First-principles data

HSE predicts that WLuSr$_{2}$O$_{6}$ in C2/m (+6.75% shear strain between [100] and [010]) has a density of electronic states g(E) within roughly 0.2 eV on either side of the Fermi level of 0.309 states/eV per atom, an energy difference ΔE with respect to the unstrained lattice of 8.451 meV atom⁻¹ and a stress in shear of 3.443 GPa.

HSE gives AlIn$_{2}$Zr in I$\bar{4}$m2 (remark: without LO-TO splitting) a maximum zone-center phonon frequency (no LO-TO splitting) of 217 1/cm.

GGA-PBEsol gives Hf4C2SiSn in P-6m2 a density of electronic states g(E) within roughly 0.2 eV on either side of the Fermi level of 0.304 states/eV per atom, a Voigt–Reuss–Hill shear modulus of 103.6 GPa, a Young's modulus (Voigt–Reuss–Hill average) of 255.7 GPa, an elastic stiffness c11 of 282.4 GPa, an elastic stiffness c12 of 77.33 GPa and an elastic stiffness c13 of 110.3 GPa.

r²SCAN+SOC gives CdAu2Ag6Zn3 in C2/m a density of electronic states g(E) within roughly 0.4 eV on either side of the Fermi level of 0.262 states/eV per atom.